| Compound | Functional | Remark | Result |
|---|---|---|---|
| In0.5625Al0.4375As0.9375P0.0625/ZnS1−xTex (x = 0.625) heterostructure, strained to InP (110) | HSE06 + spin-orbit coupling | this method failed a lab check: barrier for electrons | CBM of ZnS0.375Te0.625 relative to In0.5625Al0.4375As0.9375P0.0625 0.329 eV |
| interface between Ni(111) and GeO2(100) (rutile type) | r²SCAN+rVV10 | - | equilibrium interface separation deq 1.46 Å |